{"compound": "(OH + H)/Si(100)-(2×1) (one pair per dimer, all OH on one side of the row)", "system": "C atom (in C4F5; bonded to 2 C and F) of reacted hexafluorobutadiene (split into C4F5 (on Si) and F (on Si)), surface coverage 0.85 nm⁻²", "method": "PBEsol ΔSCF on r2SCAN+rVV10 geometries", "remark": "not checked against measurements; other products may be lower", "core-level C 1s binding-energy shift (relative to C bonded to 2 C and F in gaseous C4F6) [eV]": -2.04}
{"compound": "Al2O3 (amorphous)", "system": "reaction Al-O + H2O → Al-OH + H-O of one molecule with one Al-O bond, one representative bond, d(Al–O) = 1.78 Å, forming ∠Al–O–Al = 129° and 136°, attacked Al bound to 5 O, leaving O to 3 Al", "method": "transition-state theory on r2SCAN+rVV10", "remark": "not checked against measurements; a learned potential made the glass; other bonds change too; includes the molecule's move from another atom, where it may react more easily; rough, as the saddle's unstable mode wasn't resolved; the attacked bond doesn't fully break; a higher saddle may lie on the way; no tunnelling or back reaction", "log10 of the pre-exponential factor in s⁻¹ at 25 °C, including the zero-point contribution": 13.8, "log10 of the pre-exponential factor in s⁻¹ at 400 °C, including the zero-point contribution": 13.1, "log10 of the pre-exponential factor in s⁻¹ at 900 °C, including the zero-point contribution": 12.8}
{"compound": "bare Ru(0001)", "system": "I atom (bonded to H, and to Ru of the surface) of intact adsorbed HI, coverage 0.99 per nm²", "method": "r2SCAN ΔSCF on r2SCAN+rVV10 geometries", "remark": "not checked against measurements; at best metastable, as a reacted form is lower", "I 3d5/2 binding energy shift relative to I bonded to H in gas-phase HI (work function of the adsorbate-free surface added) [eV]": -1.78, "I 3d5/2 CLS in the initial-state approximation, relative to I bonded to H in gas-phase HI, after addition of the adsorbate-free slab's work function [eV]": 1.84, "final-state contribution to the I 3d5/2 core-level shift relative to I bonded to H in gas-phase HI, with the work function of the adsorbate-free surface added [eV]": -3.62}
{"compound": "quartz (O2Si)", "space_group": "P3221", "system": "C_Si–Al_Si complex, charge -1, C1 symmetry, atom: the defect's C, with 4 O as neighbours", "method": "DFT (r2SCAN)", "highest single-atom vibrational wavenumber with all other atoms frozen [cm⁻¹]": 1054, "ν̃_E (intermediate-stiffness axis, all other atoms fixed) [cm⁻¹]": 906, "lowest vibrational wavenumber from the single-atom partial Hessian (all other atoms frozen) [cm⁻¹]": 856}
{"compound": "amorphous HfO2 with 6.7 OH per nm²", "system": "(cyclopentadienyl)tris(dimethylamido)hafnium adsorbed on a full inhibitor layer of butyl(dimethylamino)dimethylsilane (bound by SiMe2(nBu)(NMe2) + H* → SiC6H15* + C2H7N; 2.5 per nm²), 1.19 nm² cell", "method": "transition-state theory on rev-vdW-DF2//r2SCAN+rVV10", "remark": "not checked against measurements; one patch of a glass that a learned potential made; with estimated vibrations", "log10(k_des/s⁻¹) for molecular desorption at 150 °C": 12.1}
{"compound": "reduced-density amorphous InGaZnO4 (ρ = 4.75 g cm⁻³)", "system": "Ga atom (neighbours O at 1.81, 1.87 and 1.87 Å; H at 1.61 Å; nearest metal Zn at 3.03 Å; 1.61 Å from the defect) at an O vacancy holding one H (charge -1; as H on metal; the missing O was bonded to 2 Ga and 1 Zn; nearest metals Zn at 1.7 Å, Ga at 1.7 Å, Ga at 2.9 Å, Ga at 3.5 Å and In at 3.8 Å)", "method": "r2SCAN ΔSCF", "remark": "not checked against measurements; a learned potential made the glass; metals trap two of the electrons, and in HSE06 such forms are almost never as stable as charge +1; without the cell's charged background, about 0.2 eV higher per unit of positive charge", "Ga 2p core-level shift (CLS) from the mean Ga binding energy in the pristine film [eV]": -0.23}
{"compound": "AlN", "system": "Vac_N–C_N complex, charge 0, atom: N with 4 Al at 1.88 to 1.91 Å, 3.1 Å from the defect", "method": "DFT (r2SCAN)", "ground-state Bader charge of N [e]": -2.40, "Δq_Bader(N) relative to the pristine bulk [e]": 0.00}
{"compound": "4H-CSi", "space_group": "P63mc", "system": "H_i–B_C complex, minimum-energy configuration at every charge state", "method": "hybrid DFT (HSE06)", "remark": "the pair may not be bound; not checked against measurements", "formation energy change ΔE_form at the VBM for defect charge -2 and a -1.5% hydrostatic change in cell volume [meV]": 182, "formation energy change ΔE_form at the VBM for defect charge -2 and a +1.5% hydrostatic change in cell volume [meV]": -182, "ΔE_form (-2% biaxial strain, (001) plane, q = -2, EF at VBM) [meV]": 199, "ΔE_form (+2% biaxial strain, (001) plane, q = -2, EF at VBM) [meV]": -573, "formation energy at -1% strain under [100] uniaxial stress relative to the unstrained crystal, charge state -2, energetically most favourable orientation, Fermi level at the valence band maximum [meV]": -78, "formation energy at +1% strain under [100] uniaxial stress relative to the unstrained crystal, charge state -2, energetically most favourable orientation, Fermi level at the valence band maximum [meV]": -154}